| Crystal | Symmetry | Case | Method | Remark | Result |
|---|---|---|---|---|---|
| GaAs (gallium monoarsenide) | F$\bar{4}$3m | Mg substituting for Ga at the (111) coherent twin boundary, rotation twin, charge state -1, relative to the same bulk site on the lower-energy side of the polar boundary | HSE06 on r2SCAN geometries (VASP) | not checked against measurements; uncertain by about 0.005 eV from the potential step across the fault | relative defect energy ΔE at a hexagonal (h) site 1.2 Å from the fault mid-plane towards the anion-polar face -0.023 eV; site energy ΔE in a cubic stacking environment, 2.0 Å from the centre of the planar defect towards the cation-terminated face -0.014 eV |
| Si (elemental silicon) | Fd$\bar{3}$m | Sb_Si at the (111) extrinsic stacking fault, charge state +1, relative to its bulk site | r2SCAN (VASP) | not checked against measurements | relative energy of the site with local cubic stacking at a distance of 1.2 Å from the middle of the fault -0.002 eV; E$_{site}$ at d = 2.0 Å from the fault center (hexagonal layer) -0.054 eV; E$_{site}$ at d = 4.3 Å from the fault center (hexagonal layer) -0.052 eV; relative energy of the site with local cubic stacking at a distance of 5.1 Å from the middle of the fault -0.006 eV; relative energy of the site with local cubic stacking at a distance of 13.8 Å from the middle of the fault -0.001 eV |
| InP | F-43m | Ge on In's site at the coherent twin boundary on (111), a rotation twin, charge +1, relative to its site in the bulk on the polar fault's lower-energy side | HSE06 on r2SCAN geometries (VASP) | not checked against measurements; uncertain by about 0.005 eV from the potential step across the fault | relative defect energy ΔE at a hexagonal (h) site 1.3 Å from the fault mid-plane towards the anion-polar face 0.028 eV; site energy ΔE in a cubic stacking environment, 2.1 Å from the centre of the planar defect towards the cation-terminated face -0.004 eV |
| SiC (carborundum) | P6$_3$mc | substitutional Zr on the Si site at the (3,1) single Shockley stacking fault on the (0001) plane, 4H structure, Zhdanov indices listed towards the silicon face, 0 charge state, its cubic site in the unfaulted crystal taken as zero | PBEsol on rescaled r2SCAN geometries (VASP) | not checked against measurements | relative defect energy ΔE at a cubic (k) site 0.9 Å from the fault mid-plane towards the anion-polar face 0.190 eV; E$_{seg}$ (hexagonal stacking, 1.6 Å from the fault midplane toward the cation face) 0.190 eV; E$_{seg}$ (hexagonal stacking, 4.1 Å from the fault midplane toward the cation face) 0.001 eV |
| Ge (germanium) | Fd$\bar{3}$m | B_Ge at the (111) extrinsic stacking fault, defect charge 0, associated carrier present (high-doping regime), vs. its site in the bulk | HSE06 on r2SCAN geometries (VASP) | not checked against measurements; the cell has little or no gap | relative energy of the site with local cubic stacking at a distance of 1.2 Å from the middle of the fault -0.006 eV; E$_{site}$ at d = 2.0 Å from the fault center (hexagonal layer) 0.037 eV |
| Ag | Fm-3m | Ca on Ag's site at the intrinsic stacking fault on (111), relative to its site in the bulk | r2SCAN (VASP) | not checked against measurements | E$_{site}$ at d = 1.2 Å from the fault center (hexagonal layer) -0.028 eV; relative energy of the site with local cubic stacking at a distance of 3.6 Å from the middle of the fault -0.011 eV; relative energy of the site with local cubic stacking at a distance of 5.9 Å from the middle of the fault 0.002 eV; relative energy of the site with local cubic stacking at a distance of 10.7 Å from the middle of the fault 0.000 eV |
| Al (aluminium) | Fm$\bar{3}$m | Zn substituting for Al at the (111) coherent twin boundary, bulk site taken as the zero of energy | PBEsol on rescaled r2SCAN geometries (VASP) | not checked against measurements | E$_{site}$ at d = 0.0 Å from the fault center (hexagonal layer) 0.003 eV; relative energy of the site with local cubic stacking at a distance of 2.3 Å from the middle of the fault 0.008 eV; relative energy of the site with local cubic stacking at a distance of 4.6 Å from the middle of the fault -0.007 eV |
| Ru (elemental ruthenium) | Fm$\bar{3}$m | interstitial carbon at an intrinsic stacking fault on the (111) plane, with respect to its lowest-energy site in the bulk | PBEsol on rescaled r2SCAN geometries (VASP) | not checked against measurements | site energy ΔE for 6-fold Ru coordination, 2.3 Å from the central plane of the planar defect 0.999 eV; site energy ΔE for 6-fold Ru coordination, 4.3 Å from the central plane of the planar defect 0.094 eV |
| BAs (boron monoarsenide) | F$\bar{4}$3m | Si substituting for B at the (111) coherent twin boundary, rotation twin, charge state +1, relative to the same bulk site on the lower-energy side of the polar boundary | HSE06 on r2SCAN geometries (VASP) | not checked against measurements; uncertain by about 0.005 eV from the potential step across the fault | relative defect energy ΔE at a hexagonal (h) site 1.1 Å from the fault mid-plane towards the anion-polar face -0.050 eV; site energy ΔE in a cubic stacking environment, 1.7 Å from the centre of the planar defect towards the cation-terminated face -0.005 eV |
| GaP (gallium monophosphide) | F$\bar{4}$3m | Si substituting for P at the (111) coherent twin boundary, rotation twin, charge state -1, relative to the same bulk site on the lower-energy side of the polar boundary | HSE06 on r2SCAN geometries (VASP) | not checked against measurements; uncertain by about 0.005 eV from the potential step across the fault | E$_{seg}$ (hexagonal stacking, 1.2 Å from the fault midplane toward the cation face) 0.007 eV; relative defect energy ΔE at a cubic (k) site 2.0 Å from the fault mid-plane towards the anion-polar face 0.002 eV; site energy ΔE in a cubic stacking environment, 4.3 Å from the centre of the planar defect towards the cation-terminated face -0.001 eV |